Simulation summary

* triclinic Ni2Cu2Fe2Pd (space group P-1, No. 2): BEEF-vdW net magnetization 0.99 μB per atom
* trigonal TiHf2Te6 (space group P-3m1, No. 164), I substituting for Te (site 1 of 3), 1 in 24: BEEF-vdW density of electronic states g(E) within roughly 0.4 eV on either side of the Fermi level 0.414 states/eV per atom
* Sn2TiS6, Nb substituting for Ti in a sheet, 1 in 4: LDA computed widest DOS gap near the Fermi level EF 0.231 eV, computed E_LUMO − E_HOMO 0.000 eV
* Ba2NiPtO6 (space group P3m1): PBEsol+DMFT largest screened d-shell local moment in the paramagnetic phase 0.000 μB, largest equal-time local magnetic moment of any d shell 1.189 μB
* tetragonal CoWGe2Si2 (space group P4/mmm, No. 123): rMS-RPBEl density of electronic states g(E) within roughly 0.4 eV on either side of the Fermi level 0.319 states/eV per atom
* La5B2N4O2 (space group P-1): r2SCAN density of electronic states g(E) within roughly 0.4 eV on either side of the Fermi level 0.243 states/eV per atom
* HfPdGe (space group P31m), Bi substituting for Ge (next to 6 Hf and 3 Pd), 1 in 9: HSE06 density of electronic states g(E) within roughly 0.4 eV on either side of the Fermi level 0.220 states/eV per atom
* orthorhombic Ir3TiLa2Si4 (space group C222, No. 21), Zn substituting for Si (site 2 of 3), 1 in 12: HSE06 density of electronic states g(E) within roughly 0.4 eV on either side of the Fermi level 0.517 states/eV per atom
* cubic BiAuPdPt (space group F-43m, No. 216), neutral Au vacancy, 32-atom cell, from the pure elements: HSE06 (remark: doubtful: it includes the strain energy of another functional's geometry) defect formation energy 0.53 eV
* Al2Y4O, thin (100)-oriented layer, about 11 Å thick (on the ordered crystal's own axes), with In for the outermost Y: r2SCAN work function 3.51 eV
* triclinic Al9CuNiPt4 (space group P1, No. 1), neutral Al vacancy (site 5 of 9), 45-atom cell: HSE06 density of electronic states g(E) within roughly 0.4 eV on either side of the Fermi level 0.377 states/eV per atom
* monoclinic SnIn2YSe4 (space group P2/m, No. 10), Bi substituting for Sn, 1 in 4: optB88-vdW (remark: doubtful: it includes the strain energy of another functional's geometry) ΔE_sub 0.01 eV
* tetragonal Al3Fe4Si (space group P4/mmm, No. 123): r2SCAN (remark: doubtful: it includes the strain energy of another functional's geometry) enthalpy of formation -0.20 eV atom⁻¹
* trigonal zinc fluorotitanate (space group P-31c, No. 163): evGW@r2SCAN computed widest DOS gap near the Fermi level EF 10.72 eV, computed E_LUMO − E_HOMO 10.72 eV
* rhombohedral EuRbS2 (space group R-3m, No. 166), As substituting for S, 1 in 14: PBEsol density of electronic states g(E) within roughly 0.4 eV on either side of the Fermi level 1.424 states/eV per atom, spin polarization near EF 91.76 %, net magnetic moment of the simulation cell (spin only) 41 μB, maximum local spin moment 6.370 μB
* (10-11) trigonal InPd6La2 surface (space group P-3m1, No. 164), 15.5 Å film: PET-MAD-S 1.6 (machine-learned potential) surface formation energy 1.11 J/m2